First-principles data

HgGa4P4Se (R3m), (11-20) surface, 7.8 Å film by TM → ionization potential 5.45 eV
HfWS4 (P21), (100) surface, 11.3 Å film by mTASK → ionization potential 4.67 eV
orthorhombic TlCuZrSe3 (Cmcm), (110) surface, 11.0 Å film by DFT-LDA → ionization potential 5.20 eV
trigonal HfW2O8 (P-3m1), nanosheet, 3 layers by HSE06+D3 → ionization potential 10.20 eV
triclinic Ba2Se3 (P-1), (010) surface, 14.7 Å film by r2SCAN meta-GGA → ionization potential 3.65 eV
orthorhombic LaSeCl (Pnma), (100) surface, 15.0 Å film by r2SCAN+SOC → ionization potential 5.93 eV
monoclinic CdHgZnSe3 (Cm), (010) surface, 4.2 Å film by DFT (PBEsol) → ionization potential 5.59 eV
rhombohedral InAlPSb (R3m), (11-20) surface, 6.3 Å film by r2SCAN+rVV10 → ionization potential 5.21 eV
trigonal Ga3BN3P (P3m1), (11-20) surface, 4.8 Å film by HSE06 hybrid DFT → ionization potential 5.83 eV
monoclinic Sc4GeTe4 (C2/m), (110) surface, 7.6 Å film by DFT-LDA → ionization potential 4.80 eV
RaGa2Br6, sheet by DFT (PBEsol) → ionization potential 6.81 eV
trigonal BaCuO2 (P3121), (10-10) surface, 6.5 Å film by r2SCAN+rVV10 → ionization potential 2.85 eV
triclinic CuS2C2O6F6 (P-1), nanosheet, 2 layers by HSE06+D3(BJ) → ionization potential 8.55 eV
W2MoS4Te2, nanosheet by SCAN (remark: doubtful) → ionization potential 4.82 eV
monoclinic InPS2Se2 (C2), (100) surface, 14.7 Å film by HSE12s → ionization potential 6.63 eV
CdInSbS (R3m), (11-20) surface, 6.6 Å film by DFT-LDA → ionization potential 5.34 eV
TiSn4S8Se2 (C2/m), sheet, 2 layers by HSE06+D3(BJ) → ionization potential 6.61 eV
orthorhombic LuScO3 (Pnma), (100) surface, 5.6 Å film by DFT (PBEsol) → ionization potential 5.74 eV
hexagonal NaBeP (P63/mmc), (11-20) surface, 7.3 Å film by r2SCAN meta-GGA → ionization potential 4.79 eV
KLiS (P4/nmm), (100) surface, 4.3 Å film by r2SCAN meta-GGA → ionization potential 3.20 eV
tetragonal Al2GeS (I-42d), (110) surface, 7.9 Å film by DFT-LDA → ionization potential 5.04 eV
monoclinic MgCd3S2Te2 (Cm), (010) surface, 6.5 Å film by r2SCAN meta-GGA → ionization potential 5.81 eV
monoclinic InRhF6 (C2/m), nanosheet, 2 layers by HSE06+D3 → ionization potential 8.97 eV
monoclinic SrAuBiSe3 (P21/m), (010) surface, 12.2 Å film by DFT-LDA → ionization potential 5.40 eV